First-principles data

- TiNbO4 [Cm]: r2SCAN+U V/N 11.2 A^3/atom
- C15H14InNOS [P-1]: r2SCAN+rVV10 V/N 10.1 A^3/atom
- Sr6Ga5N [R-3c]: r²SCAN V/N 27.6 A^3/atom
- Br2CrO [Immm]: r2SCAN+U+rVV10 V/N 20.2 A^3/atom